Relaxed structures from a DFT study of In at the Σ19 (331)[1-10] symmetric tilt grain boundary in fcc Cu

They can include metastable forms and reference structures, such as a clean host or a free molecule. Learned potentials proposed many of the starting structures, and made any amorphous part.

A periodic cell (Cu223In), relaxed in r2SCAN with the first 40 atoms held:
224
Lattice="10.1135 0 0 5.0567 11.0209 0 0 0 23.4153" pbc="T T T"
Cu 6.321 10.588 0.041
Cu 8.849 10.588 0.041
Cu 11.377 10.588 0.041
Cu 13.906 10.588 0.041
Cu 3.793 7.366 0.924
Cu 6.321 7.366 0.924
Cu 8.849 7.366 0.924
Cu 11.377 7.366 0.924
Cu 2.528 1.456 1.102
Cu 5.057 1.456 1.102
Cu 7.585 1.456 1.102
Cu 10.113 1.456 1.102
Cu 3.793 3.481 1.735
Cu 6.321 3.481 1.735
Cu 8.849 3.481 1.735
Cu 11.377 3.481 1.735
Cu 5.057 9.271 1.764
Cu 7.585 9.271 1.764
Cu 10.113 9.271 1.764
Cu 12.641 9.271 1.764
Cu 2.528 3.761 21.651
Cu 5.057 3.761 21.651
Cu 7.585 3.761 21.651
Cu 10.113 3.761 21.651
Cu 6.321 8.992 21.681
Cu 8.849 8.992 21.681
Cu 11.377 8.992 21.681
Cu 13.906 8.992 21.681
Cu 5.057 6.966 22.313
Cu 7.585 6.966 22.313
Cu 10.113 6.966 22.313
Cu 12.641 6.966 22.313
Cu 1.264 1.856 22.492
Cu 3.793 1.856 22.492
Cu 6.321 1.856 22.492
Cu 8.849 1.856 22.492
Cu 3.793 5.078 23.374
Cu 6.321 5.078 23.374
Cu 8.849 5.078 23.374
Cu 11.377 5.078 23.374
Cu 5.056 5.628 2.308
Cu 7.584 5.628 2.308
Cu 10.112 5.625 2.301
Cu 12.641 5.625 2.301
Cu 1.262 0.123 2.714
Cu 3.79 0.124 2.711
Cu 6.319 0.124 2.709
Cu 8.848 0.123 2.711
Cu 3.79 7.693 3.333
Cu 6.318 7.693 3.337
Cu 8.845 7.693 3.334
Cu 11.374 7.691 3.328
Cu 2.526 2.143 3.477
Cu 5.054 2.145 3.476
Cu 7.582 2.145 3.476
Cu 10.111 2.142 3.478
Cu 3.792 4.23 4.103
Cu 6.318 4.233 4.109
Cu 8.845 4.229 4.103
Cu 11.375 4.227 4.1
Cu 5.053 9.682 4.28
Cu 7.581 9.682 4.28
Cu 10.109 9.682 4.271
Cu 12.639 9.682 4.271
Cu 5.054 6.247 4.91
Cu 7.582 6.246 4.909
Cu 10.109 6.237 4.891
Cu 12.64 6.237 4.891
Cu 1.261 0.671 5.144
Cu 3.788 0.671 5.136
Cu 6.318 0.672 5.13
Cu 8.847 0.671 5.137
Cu 2.525 2.725 5.84
Cu 5.054 2.726 5.839
Cu 7.58 2.726 5.84
Cu 10.109 2.725 5.841
Cu 3.79 8.248 5.844
Cu 8.845 8.248 5.843
Cu 11.374 8.237 5.821
Cu 6.317 8.25 5.851
Cu 3.793 4.781 6.531
Cu 6.317 4.789 6.545
Cu 8.84 4.78 6.53
Cu 11.373 4.777 6.525
Cu 5.054 10.245 6.787
Cu 7.579 10.245 6.787
Cu 10.105 10.246 6.767
Cu 12.642 10.246 6.768
Cu 5.056 6.811 7.409
Cu 7.579 6.811 7.409
Cu 10.103 6.785 7.372
Cu 12.645 6.786 7.372
Cu 1.26 1.233 7.591
Cu 3.78 1.234 7.577
Cu 6.316 1.227 7.569
Cu 8.852 1.234 7.578
Cu 2.523 3.314 8.205
Cu 5.056 3.302 8.205
Cu 7.576 3.302 8.206
Cu 10.109 3.314 8.206
Cu 11.375 8.773 8.285
Cu 6.318 8.812 8.378
Cu 8.842 8.807 8.367
Cu 13.907 8.808 8.368
Cu 3.814 5.304 8.939
Cu 8.818 5.304 8.939
Cu 11.373 5.319 8.934
Cu 6.317 5.32 8.962
Cu 5.061 10.878 9.407
Cu 7.571 10.878 9.405
Cu 10.085 10.904 9.356
Cu 12.661 10.903 9.359
Cu 10.043 7.138 9.848
Cu 12.699 7.138 9.849
Cu 5.071 7.199 9.913
Cu 7.559 7.199 9.913
Cu 1.257 2.028 9.975
Cu 3.777 2.02 9.964
Cu 6.314 2.005 9.956
Cu 8.851 2.019 9.966
Cu 5.054 4.032 10.605
Cu 7.577 4.032 10.606
Cu 2.525 4.065 10.598
Cu 10.106 4.065 10.598
Cu 6.313 9.108 10.815
Cu 8.763 9.101 10.817
Cu 13.976 9.098 10.819
In 11.369 9.028 10.865
Cu 1.267 0.419 11.734
Cu 3.791 0.427 11.736
Cu 8.857 0.425 11.738
Cu 3.797 5.94 11.677
Cu 6.313 5.922 11.676
Cu 8.828 5.94 11.677
Cu 11.37 5.967 11.665
Cu 6.324 0.496 11.796
Cu 6.321 3.637 12.638
Cu 3.79 3.658 12.633
Cu 8.853 3.658 12.633
Cu 11.379 3.673 12.627
Cu 5.071 9.593 12.849
Cu 7.567 9.594 12.848
Cu 10.055 9.631 12.915
Cu 12.696 9.63 12.914
Cu 6.321 7.542 13.438
Cu 2.522 1.755 13.463
Cu 5.043 1.75 13.497
Cu 7.601 1.75 13.498
Cu 10.122 1.755 13.463
Cu 3.797 7.55 13.453
Cu 8.844 7.55 13.452
Cu 11.376 7.568 13.481
Cu 2.527 5.404 14.021
Cu 5.056 5.391 14.023
Cu 7.584 5.391 14.022
Cu 10.114 5.404 14.021
Cu 6.321 10.918 14.461
Cu 8.825 10.925 14.485
Cu 11.378 10.919 14.486
Cu 13.931 10.925 14.484
Cu 11.378 3.331 15.044
Cu 3.79 3.327 15.051
Cu 6.321 3.323 15.057
Cu 8.853 3.327 15.051
Cu 5.061 8.872 15.207
Cu 7.584 8.871 15.206
Cu 10.11 8.878 15.236
Cu 12.648 8.878 15.236
Cu 3.793 6.779 15.829
Cu 6.321 6.778 15.823
Cu 8.85 6.778 15.828
Cu 11.378 6.781 15.839
Cu 5.053 1.345 16.026
Cu 7.589 1.345 16.026
Cu 2.523 1.354 16.018
Cu 10.119 1.353 16.018
Cu 2.528 4.766 16.63
Cu 5.057 4.766 16.63
Cu 7.586 4.766 16.63
Cu 10.114 4.766 16.63
Cu 6.321 10.339 16.87
Cu 8.845 10.339 16.884
Cu 11.378 10.34 16.889
Cu 13.91 10.339 16.884
Cu 3.792 2.771 17.578
Cu 6.321 2.768 17.579
Cu 8.85 2.771 17.578
Cu 11.377 2.773 17.578
Cu 5.056 8.269 17.568
Cu 7.585 8.269 17.568
Cu 10.113 8.269 17.584
Cu 12.642 8.269 17.583
Cu 3.792 6.207 18.272
Cu 6.32 6.208 18.27
Cu 8.848 6.207 18.272
Cu 11.377 6.205 18.276
Cu 2.526 0.76 18.512
Cu 5.055 0.759 18.518
Cu 7.585 0.759 18.518
Cu 10.114 0.76 18.511
Cu 2.528 4.196 19.14
Cu 5.057 4.196 19.138
Cu 7.584 4.195 19.138
Cu 10.112 4.195 19.14
Cu 6.32 9.76 19.305
Cu 8.848 9.761 19.312
Cu 11.377 9.761 19.315
Cu 13.906 9.761 19.311
Cu 5.055 7.668 19.934
Cu 7.583 7.668 19.934
Cu 10.111 7.666 19.94
Cu 12.64 7.667 19.94
Cu 1.263 2.199 20.083
Cu 3.791 2.2 20.084
Cu 6.321 2.2 20.084
Cu 8.85 2.199 20.083
Cu 3.792 5.643 20.703
Cu 6.32 5.644 20.703
Cu 8.848 5.643 20.703
Cu 11.377 5.642 20.704
Cu 2.528 0.122 21.108
Cu 5.056 0.123 21.11
Cu 7.585 0.123 21.11
Cu 10.114 0.122 21.107

A periodic cell (Cu223In), relaxed in r2SCAN with the first 40 atoms held:
224
Lattice="10.1135 0 0 5.0567 11.0209 0 0 0 23.4153" pbc="T T T"
Cu 6.321 10.588 0.041
Cu 8.849 10.588 0.041
Cu 11.377 10.588 0.041
Cu 13.906 10.588 0.041
Cu 3.793 7.366 0.924
Cu 6.321 7.366 0.924
Cu 8.849 7.366 0.924
Cu 11.377 7.366 0.924
Cu 2.528 1.456 1.102
Cu 5.057 1.456 1.102
Cu 7.585 1.456 1.102
Cu 10.113 1.456 1.102
Cu 3.793 3.481 1.735
Cu 6.321 3.481 1.735
Cu 8.849 3.481 1.735
Cu 11.377 3.481 1.735
Cu 5.057 9.271 1.764
Cu 7.585 9.271 1.764
Cu 10.113 9.271 1.764
Cu 12.641 9.271 1.764
Cu 2.528 3.761 21.651
Cu 5.057 3.761 21.651
Cu 7.585 3.761 21.651
Cu 10.113 3.761 21.651
Cu 6.321 8.992 21.681
Cu 8.849 8.992 21.681
Cu 11.377 8.992 21.681
Cu 13.906 8.992 21.681
Cu 5.057 6.966 22.313
Cu 7.585 6.966 22.313
Cu 10.113 6.966 22.313
Cu 12.641 6.966 22.313
Cu 1.264 1.856 22.492
Cu 3.793 1.856 22.492
Cu 6.321 1.856 22.492
Cu 8.849 1.856 22.492
Cu 3.793 5.078 23.374
Cu 6.321 5.078 23.374
Cu 8.849 5.078 23.374
Cu 11.377 5.078 23.374
Cu 5.057 5.627 2.314
Cu 7.583 5.628 2.314
Cu 10.111 5.625 2.305
Cu 12.642 5.625 2.305
Cu 1.262 0.128 2.715
Cu 3.789 0.129 2.71
Cu 6.319 0.13 2.708
Cu 8.849 0.129 2.71
Cu 3.793 7.694 3.337
Cu 6.318 7.697 3.342
Cu 8.843 7.694 3.337
Cu 11.375 7.689 3.327
Cu 2.526 2.154 3.477
Cu 5.055 2.153 3.48
Cu 7.583 2.152 3.48
Cu 10.113 2.154 3.478
Cu 3.795 4.232 4.112
Cu 6.319 4.233 4.12
Cu 8.844 4.232 4.112
Cu 11.376 4.232 4.106
Cu 5.056 9.692 4.281
Cu 7.582 9.692 4.281
Cu 10.108 9.688 4.263
Cu 12.643 9.689 4.264
Cu 5.058 6.248 4.918
Cu 7.581 6.248 4.918
Cu 10.106 6.237 4.897
Cu 12.646 6.237 4.898
Cu 1.263 0.692 5.14
Cu 3.778 0.698 5.128
Cu 6.32 0.688 5.13
Cu 8.861 0.698 5.129
Cu 11.376 8.231 5.799
Cu 3.799 8.255 5.847
Cu 8.839 8.254 5.846
Cu 2.527 2.74 5.853
Cu 5.058 2.725 5.862
Cu 7.58 2.725 5.862
Cu 10.112 2.739 5.853
Cu 6.319 8.259 5.854
Cu 3.804 4.781 6.547
Cu 8.834 4.78 6.547
Cu 11.376 4.79 6.54
Cu 6.319 4.787 6.561
Cu 10.064 10.295 6.719
Cu 12.687 10.295 6.72
Cu 5.071 10.275 6.781
Cu 7.568 10.275 6.781
Cu 5.068 6.812 7.416
Cu 7.572 6.812 7.416
Cu 10.079 6.772 7.381
Cu 12.673 6.772 7.381
Cu 6.319 1.222 7.622
Cu 1.262 1.262 7.604
Cu 3.783 1.251 7.61
Cu 8.856 1.251 7.61
Cu 2.527 3.345 8.225
Cu 5.061 3.318 8.233
Cu 7.578 3.318 8.234
Cu 10.111 3.344 8.225
Cu 6.321 8.819 8.373
Cu 8.767 8.819 8.374
Cu 13.987 8.819 8.374
In 11.377 8.861 8.427
Cu 3.811 5.348 8.969
Cu 8.828 5.348 8.969
Cu 6.319 5.351 8.983
Cu 11.376 5.368 8.962
Cu 5.063 10.903 9.419
Cu 7.575 10.902 9.419
Cu 10.083 10.956 9.507
Cu 12.669 10.956 9.507
Cu 1.261 2.047 9.993
Cu 6.317 2.04 10.024
Cu 3.77 2.051 10.004
Cu 8.865 2.051 10.004
Cu 5.066 7.226 9.957
Cu 7.571 7.226 9.956
Cu 10.065 7.164 10
Cu 12.685 7.163 10.001
Cu 2.523 4.092 10.609
Cu 5.054 4.061 10.615
Cu 7.582 4.061 10.616
Cu 10.114 4.091 10.609
Cu 6.315 9.149 10.791
Cu 8.85 9.133 10.809
Cu 13.895 9.133 10.81
Cu 11.373 8.988 10.987
Cu 3.813 5.92 11.722
Cu 6.317 5.927 11.692
Cu 8.82 5.92 11.721
Cu 11.373 5.941 11.725
Cu 1.267 0.43 11.757
Cu 3.785 0.428 11.764
Cu 6.324 0.387 11.768
Cu 8.863 0.428 11.765
Cu 3.792 3.621 12.629
Cu 6.323 3.63 12.637
Cu 8.855 3.622 12.63
Cu 11.381 3.631 12.627
Cu 5.064 9.563 12.825
Cu 7.575 9.563 12.824
Cu 10.08 9.59 12.87
Cu 12.673 9.589 12.87
Cu 2.527 1.737 13.491
Cu 5.059 1.728 13.486
Cu 7.587 1.728 13.486
Cu 10.119 1.738 13.491
Cu 3.791 7.539 13.463
Cu 6.321 7.53 13.455
Cu 8.85 7.54 13.463
Cu 11.377 7.565 13.459
Cu 2.528 5.379 14.03
Cu 5.056 5.374 14.032
Cu 7.586 5.374 14.032
Cu 10.115 5.38 14.029
Cu 6.322 10.884 14.447
Cu 8.835 10.892 14.463
Cu 11.379 10.887 14.464
Cu 13.922 10.892 14.463
Cu 3.794 3.31 15.052
Cu 6.322 3.307 15.054
Cu 8.849 3.31 15.052
Cu 11.379 3.316 15.051
Cu 5.06 8.857 15.205
Cu 7.586 8.857 15.205
Cu 10.112 8.862 15.224
Cu 12.646 8.862 15.224
Cu 3.793 6.766 15.833
Cu 6.321 6.766 15.831
Cu 8.85 6.766 15.832
Cu 11.378 6.768 15.829
Cu 2.524 1.327 16.013
Cu 5.055 1.323 16.013
Cu 7.587 1.323 16.013
Cu 10.118 1.327 16.013
Cu 2.529 4.754 16.631
Cu 5.058 4.752 16.631
Cu 7.585 4.752 16.631
Cu 10.114 4.754 16.631
Cu 6.321 10.324 16.868
Cu 8.848 10.325 16.877
Cu 11.378 10.326 16.88
Cu 13.908 10.326 16.876
Cu 3.793 2.755 17.573
Cu 6.321 2.754 17.573
Cu 8.85 2.755 17.572
Cu 11.378 2.758 17.574
Cu 5.057 8.26 17.569
Cu 7.585 8.26 17.569
Cu 10.113 8.259 17.577
Cu 12.642 8.259 17.578
Cu 3.793 6.197 18.273
Cu 6.321 6.198 18.273
Cu 8.849 6.197 18.273
Cu 11.377 6.197 18.272
Cu 2.527 0.749 18.509
Cu 5.056 0.749 18.512
Cu 7.586 0.75 18.511
Cu 10.114 0.75 18.509
Cu 2.529 4.186 19.137
Cu 5.057 4.185 19.137
Cu 7.585 4.185 19.137
Cu 10.113 4.186 19.137
Cu 6.321 9.754 19.305
Cu 8.849 9.754 19.309
Cu 11.377 9.754 19.311
Cu 13.906 9.754 19.309
Cu 5.055 7.664 19.934
Cu 7.583 7.664 19.934
Cu 10.112 7.662 19.937
Cu 12.64 7.662 19.937
Cu 1.264 2.193 20.081
Cu 3.792 2.192 20.081
Cu 6.321 2.192 20.081
Cu 8.85 2.192 20.081
Cu 3.792 5.64 20.702
Cu 6.32 5.64 20.702
Cu 8.848 5.64 20.702
Cu 11.377 5.64 20.702
Cu 2.528 0.12 21.107
Cu 5.057 0.12 21.107
Cu 7.585 0.12 21.108
Cu 10.114 0.12 21.106

A periodic cell (Cu223In), relaxed in r2SCAN with the first 40 atoms held:
224
Lattice="10.1135 0 0 5.0567 11.0209 0 0 0 23.4153" pbc="T T T"
Cu 6.321 10.588 0.041
Cu 8.849 10.588 0.041
Cu 11.377 10.588 0.041
Cu 13.906 10.588 0.041
Cu 3.793 7.366 0.924
Cu 6.321 7.366 0.924
Cu 8.849 7.366 0.924
Cu 11.377 7.366 0.924
Cu 2.528 1.456 1.102
Cu 5.057 1.456 1.102
Cu 7.585 1.456 1.102
Cu 10.113 1.456 1.102
Cu 3.793 3.481 1.735
Cu 6.321 3.481 1.735
Cu 8.849 3.481 1.735
Cu 11.377 3.481 1.735
Cu 5.057 9.271 1.764
Cu 7.585 9.271 1.764
Cu 10.113 9.271 1.764
Cu 12.641 9.271 1.764
Cu 2.528 3.761 21.651
Cu 5.057 3.761 21.651
Cu 7.585 3.761 21.651
Cu 10.113 3.761 21.651
Cu 6.321 8.992 21.681
Cu 8.849 8.992 21.681
Cu 11.377 8.992 21.681
Cu 13.906 8.992 21.681
Cu 5.057 6.966 22.313
Cu 7.585 6.966 22.313
Cu 10.113 6.966 22.313
Cu 12.641 6.966 22.313
Cu 1.264 1.856 22.492
Cu 3.793 1.856 22.492
Cu 6.321 1.856 22.492
Cu 8.849 1.856 22.492
Cu 3.793 5.078 23.374
Cu 6.321 5.078 23.374
Cu 8.849 5.078 23.374
Cu 11.377 5.078 23.374
Cu 5.056 5.626 2.313
Cu 7.584 5.626 2.313
Cu 10.111 5.628 2.302
Cu 12.642 5.628 2.302
Cu 1.262 0.128 2.705
Cu 3.792 0.128 2.709
Cu 6.319 0.13 2.713
Cu 8.846 0.128 2.709
Cu 3.793 7.692 3.334
Cu 6.317 7.688 3.34
Cu 8.842 7.692 3.334
Cu 11.374 7.694 3.33
Cu 2.528 2.152 3.473
Cu 5.055 2.157 3.482
Cu 7.582 2.157 3.482
Cu 10.11 2.152 3.473
Cu 3.79 4.243 4.119
Cu 6.319 4.245 4.124
Cu 8.847 4.243 4.119
Cu 11.375 4.242 4.09
Cu 5.056 9.688 4.269
Cu 7.579 9.688 4.269
Cu 10.11 9.686 4.272
Cu 12.639 9.686 4.272
Cu 5.055 6.25 4.93
Cu 7.582 6.25 4.93
Cu 10.106 6.253 4.902
Cu 12.644 6.253 4.903
Cu 1.262 0.683 5.121
Cu 3.794 0.682 5.128
Cu 6.318 0.685 5.136
Cu 8.843 0.682 5.127
Cu 2.53 2.744 5.832
Cu 10.106 2.744 5.832
Cu 11.375 8.25 5.835
Cu 3.804 8.26 5.835
Cu 6.318 8.253 5.849
Cu 8.831 8.26 5.835
Cu 5.055 2.755 5.852
Cu 7.581 2.755 5.852
Cu 11.374 4.796 6.497
Cu 3.793 4.811 6.579
Cu 6.317 4.815 6.585
Cu 8.841 4.811 6.579
Cu 10.113 10.241 6.769
Cu 12.635 10.241 6.769
Cu 5.054 10.255 6.762
Cu 7.581 10.256 6.762
Cu 5.067 6.833 7.444
Cu 7.57 6.833 7.444
Cu 10.066 6.862 7.389
Cu 12.684 6.862 7.39
Cu 1.26 1.245 7.545
Cu 3.803 1.234 7.552
Cu 6.317 1.245 7.562
Cu 8.831 1.234 7.552
Cu 2.568 3.281 8.207
Cu 5.066 3.337 8.23
Cu 7.567 3.336 8.23
Cu 10.065 3.281 8.207
Cu 6.319 8.834 8.363
Cu 8.836 8.829 8.365
Cu 11.375 8.803 8.369
Cu 13.915 8.83 8.366
Cu 3.856 5.371 9.048
Cu 6.318 5.37 9.042
Cu 8.78 5.371 9.047
In 11.375 5.376 9.054
Cu 5.055 10.896 9.346
Cu 7.578 10.896 9.345
Cu 10.112 10.873 9.348
Cu 12.634 10.874 9.349
Cu 1.258 1.974 9.931
Cu 3.812 1.955 9.934
Cu 6.315 1.966 9.943
Cu 8.818 1.955 9.935
Cu 5.065 7.292 9.982
Cu 7.567 7.291 9.982
Cu 10.058 7.344 10.041
Cu 12.687 7.345 10.041
Cu 5.065 3.964 10.641
Cu 7.568 3.965 10.64
Cu 2.573 3.901 10.69
Cu 10.06 3.903 10.688
Cu 6.314 9.222 10.775
Cu 8.816 9.248 10.776
Cu 11.37 9.235 10.781
Cu 13.925 9.248 10.777
Cu 3.794 5.892 11.671
Cu 6.311 5.904 11.665
Cu 8.829 5.892 11.671
Cu 11.368 5.904 11.736
Cu 1.269 0.457 11.777
Cu 3.796 0.462 11.789
Cu 6.325 0.458 11.786
Cu 8.854 0.462 11.79
Cu 3.817 3.664 12.711
Cu 6.323 3.659 12.688
Cu 8.83 3.663 12.711
Cu 11.379 3.656 12.702
Cu 5.061 9.559 12.818
Cu 7.58 9.559 12.817
Cu 10.107 9.557 12.81
Cu 12.646 9.556 12.81
Cu 3.793 7.525 13.433
Cu 6.322 7.525 13.437
Cu 8.851 7.524 13.432
Cu 5.062 1.749 13.517
Cu 7.584 1.749 13.518
Cu 2.533 1.754 13.511
Cu 10.114 1.754 13.512
Cu 11.378 7.541 13.461
Cu 2.53 5.394 14.058
Cu 5.061 5.397 14.059
Cu 7.582 5.396 14.059
Cu 10.112 5.393 14.059
Cu 6.323 10.885 14.436
Cu 8.85 10.88 14.435
Cu 11.379 10.874 14.433
Cu 13.909 10.88 14.435
Cu 3.794 3.314 15.098
Cu 6.322 3.317 15.088
Cu 8.851 3.314 15.098
Cu 11.379 3.314 15.096
Cu 5.06 8.854 15.192
Cu 7.587 8.854 15.192
Cu 10.112 8.857 15.197
Cu 12.648 8.857 15.197
Cu 3.794 6.777 15.836
Cu 6.322 6.778 15.839
Cu 8.85 6.777 15.836
Cu 11.379 6.777 15.843
Cu 2.53 1.312 16.014
Cu 5.059 1.31 16.013
Cu 7.585 1.31 16.013
Cu 10.114 1.312 16.014
Cu 2.53 4.765 16.652
Cu 5.059 4.765 16.651
Cu 7.586 4.765 16.651
Cu 10.115 4.765 16.652
Cu 6.322 10.318 16.862
Cu 8.849 10.318 16.863
Cu 11.379 10.318 16.863
Cu 13.908 10.318 16.863
Cu 1.264 2.749 17.581
Cu 3.793 2.749 17.581
Cu 8.849 2.749 17.581
Cu 6.321 2.75 17.578
Cu 5.057 8.263 17.568
Cu 7.586 8.263 17.568
Cu 10.114 8.263 17.57
Cu 12.643 8.263 17.57
Cu 3.793 6.206 18.281
Cu 6.321 6.206 18.282
Cu 8.849 6.206 18.281
Cu 11.378 6.206 18.284
Cu 2.528 0.743 18.507
Cu 5.057 0.743 18.507
Cu 7.585 0.743 18.507
Cu 10.113 0.743 18.507
Cu 2.529 4.186 19.141
Cu 5.057 4.185 19.141
Cu 7.585 4.186 19.141
Cu 10.113 4.185 19.142
Cu 6.321 9.753 19.305
Cu 8.849 9.753 19.306
Cu 11.377 9.753 19.305
Cu 13.906 9.753 19.306
Cu 5.055 7.667 19.937
Cu 7.584 7.667 19.937
Cu 10.112 7.667 19.938
Cu 12.641 7.667 19.938
Cu 1.264 2.188 20.082
Cu 3.792 2.188 20.081
Cu 6.32 2.188 20.081
Cu 8.849 2.188 20.082
Cu 3.792 5.641 20.704
Cu 6.32 5.641 20.705
Cu 8.849 5.641 20.705
Cu 11.377 5.641 20.705
Cu 2.528 0.119 21.107
Cu 5.057 0.119 21.107
Cu 7.585 0.119 21.107
Cu 10.113 0.119 21.107

A slab (Cu223In), relaxed in r2SCAN with the first 40 atoms held:
224
Lattice="10.1135 0 0 5.0567 11.0209 0 0 0 35.09" pbc="T T F"
Cu 2.552 3.727 16.193
Cu 5.08 3.727 16.193
Cu 7.609 3.727 16.193
Cu 10.136 3.727 16.193
Cu 6.344 9.017 16.222
Cu 8.873 9.017 16.222
Cu 11.401 9.017 16.222
Cu 13.929 9.017 16.222
Cu 5.08 7.002 16.866
Cu 7.609 7.002 16.866
Cu 10.136 7.002 16.866
Cu 12.665 7.002 16.866
Cu 1.288 1.802 16.977
Cu 3.816 1.802 16.977
Cu 6.344 1.802 16.977
Cu 8.873 1.802 16.977
Cu 3.816 5.092 17.889
Cu 6.344 5.092 17.889
Cu 8.873 5.092 17.889
Cu 11.401 5.092 17.889
Cu 6.344 10.6 18.014
Cu 8.873 10.6 18.014
Cu 11.401 10.6 18.014
Cu 13.929 10.6 18.014
Cu 3.816 7.354 18.901
Cu 6.344 7.354 18.901
Cu 8.873 7.354 18.901
Cu 11.401 7.354 18.901
Cu 2.552 1.525 19.023
Cu 5.08 1.525 19.023
Cu 7.609 1.525 19.023
Cu 10.136 1.525 19.023
Cu 3.816 3.534 19.698
Cu 6.344 3.534 19.698
Cu 8.873 3.534 19.698
Cu 11.401 3.534 19.698
Cu 5.08 9.261 19.727
Cu 7.609 9.261 19.727
Cu 10.136 9.261 19.727
Cu 12.665 9.261 19.727
In 10.141 6.026 6.015
Cu 1.292 0.406 6.471
Cu 3.822 0.398 6.472
Cu 6.348 0.398 6.473
Cu 8.877 0.406 6.471
Cu 5.085 5.925 6.479
Cu 7.554 5.928 6.459
Cu 12.728 5.93 6.459
Cu 3.829 3.897 7.167
Cu 6.34 3.897 7.167
Cu 8.86 3.898 7.161
Cu 11.423 3.899 7.161
Cu 5.084 9.423 7.182
Cu 7.608 9.419 7.182
Cu 10.141 9.408 7.175
Cu 12.673 9.419 7.181
Cu 10.14 1.916 7.945
Cu 2.56 1.903 7.952
Cu 5.083 1.9 7.955
Cu 7.607 1.903 7.953
Cu 3.826 7.437 7.975
Cu 6.341 7.437 7.975
Cu 8.862 7.436 7.975
Cu 11.417 7.435 7.976
Cu 2.554 5.363 8.824
Cu 5.082 5.362 8.826
Cu 7.611 5.363 8.823
Cu 10.139 5.365 8.822
Cu 6.346 10.881 8.838
Cu 8.876 10.87 8.84
Cu 11.401 10.87 8.84
Cu 13.932 10.881 8.839
Cu 3.818 3.306 9.617
Cu 6.346 3.305 9.617
Cu 8.875 3.313 9.607
Cu 11.402 3.313 9.608
Cu 10.138 8.846 9.649
Cu 5.082 8.854 9.651
Cu 7.605 8.854 9.652
Cu 12.671 8.854 9.652
Cu 3.818 6.821 10.447
Cu 6.345 6.82 10.447
Cu 8.873 6.818 10.441
Cu 11.404 6.818 10.441
Cu 2.554 1.292 10.457
Cu 5.082 1.29 10.46
Cu 7.61 1.292 10.457
Cu 10.139 1.295 10.456
Cu 2.554 4.755 11.242
Cu 5.082 4.755 11.24
Cu 7.611 4.755 11.242
Cu 10.139 4.753 11.252
Cu 6.346 10.311 11.309
Cu 8.875 10.307 11.308
Cu 11.403 10.307 11.307
Cu 13.932 10.311 11.309
Cu 1.289 2.721 12.082
Cu 3.818 2.72 12.088
Cu 6.345 2.72 12.088
Cu 8.874 2.721 12.081
Cu 5.082 8.291 12.101
Cu 7.609 8.29 12.101
Cu 10.139 8.289 12.099
Cu 12.668 8.29 12.101
Cu 3.818 6.217 12.859
Cu 6.346 6.217 12.86
Cu 8.874 6.218 12.855
Cu 11.403 6.218 12.855
Cu 2.554 0.717 12.973
Cu 5.082 0.715 12.975
Cu 7.609 0.717 12.973
Cu 10.138 0.718 12.975
Cu 2.554 4.17 13.688
Cu 5.082 4.172 13.686
Cu 7.611 4.171 13.688
Cu 10.139 4.167 13.694
Cu 6.346 9.752 13.808
Cu 8.875 9.75 13.808
Cu 11.404 9.75 13.808
Cu 13.932 9.752 13.808
Cu 5.084 7.679 14.488
Cu 7.612 7.678 14.487
Cu 10.141 7.678 14.487
Cu 12.67 7.678 14.487
Cu 1.292 2.16 14.574
Cu 3.821 2.16 14.576
Cu 6.347 2.16 14.576
Cu 8.875 2.16 14.573
Cu 3.819 5.635 15.273
Cu 6.346 5.634 15.273
Cu 8.874 5.636 15.27
Cu 11.404 5.636 15.27
Cu 2.554 0.103 15.59
Cu 5.082 0.102 15.591
Cu 7.61 0.103 15.59
Cu 10.138 0.104 15.592
Cu 5.08 5.649 20.299
Cu 7.608 5.649 20.299
Cu 10.137 5.649 20.299
Cu 12.666 5.649 20.299
Cu 1.288 0.157 20.624
Cu 3.817 0.157 20.624
Cu 6.345 0.157 20.624
Cu 8.874 0.157 20.624
Cu 3.814 7.695 21.319
Cu 6.342 7.695 21.319
Cu 8.871 7.695 21.319
Cu 11.399 7.695 21.319
Cu 2.55 2.192 21.415
Cu 5.079 2.192 21.416
Cu 7.608 2.192 21.415
Cu 10.136 2.192 21.416
Cu 3.814 4.27 22.095
Cu 6.342 4.27 22.095
Cu 8.87 4.27 22.094
Cu 11.399 4.27 22.094
Cu 5.078 9.71 22.215
Cu 7.606 9.71 22.215
Cu 10.135 9.71 22.215
Cu 12.663 9.71 22.215
Cu 5.078 6.257 22.92
Cu 7.606 6.258 22.921
Cu 10.135 6.258 22.921
Cu 12.663 6.258 22.921
Cu 1.286 0.733 23.041
Cu 3.814 0.734 23.041
Cu 6.343 0.734 23.041
Cu 8.871 0.733 23.041
Cu 2.551 2.804 23.803
Cu 5.08 2.804 23.803
Cu 7.608 2.804 23.803
Cu 10.136 2.804 23.803
Cu 3.815 8.26 23.815
Cu 6.343 8.26 23.815
Cu 8.872 8.26 23.815
Cu 11.4 8.26 23.815
Cu 3.815 4.83 24.587
Cu 6.343 4.83 24.587
Cu 8.871 4.83 24.587
Cu 11.4 4.83 24.587
Cu 5.079 10.302 24.665
Cu 7.607 10.302 24.664
Cu 10.136 10.302 24.664
Cu 12.664 10.301 24.664
Cu 5.08 6.823 25.436
Cu 7.608 6.824 25.436
Cu 10.136 6.824 25.436
Cu 12.665 6.824 25.436
Cu 1.287 1.327 25.458
Cu 3.816 1.328 25.457
Cu 6.344 1.328 25.457
Cu 8.873 1.327 25.458
Cu 2.55 3.383 26.228
Cu 5.079 3.383 26.228
Cu 7.607 3.383 26.228
Cu 10.136 3.383 26.228
Cu 6.343 8.856 26.263
Cu 8.872 8.856 26.263
Cu 11.4 8.856 26.263
Cu 13.929 8.856 26.263
Cu 3.815 5.426 27.105
Cu 6.344 5.426 27.105
Cu 8.872 5.426 27.104
Cu 11.4 5.426 27.104
Cu 5.08 10.937 27.141
Cu 7.609 10.937 27.14
Cu 10.137 10.937 27.141
Cu 12.665 10.937 27.14
Cu 1.287 1.923 27.895
Cu 3.816 1.923 27.894
Cu 6.344 1.923 27.894
Cu 8.872 1.923 27.895
Cu 5.08 7.402 27.911
Cu 7.608 7.402 27.911
Cu 10.137 7.402 27.912
Cu 12.665 7.402 27.911
Cu 2.552 3.932 28.595
Cu 5.08 3.932 28.595
Cu 7.608 3.932 28.595
Cu 10.137 3.932 28.595
Cu 6.346 9.418 28.614
Cu 8.874 9.418 28.614
Cu 11.402 9.418 28.614
Cu 13.931 9.417 28.613
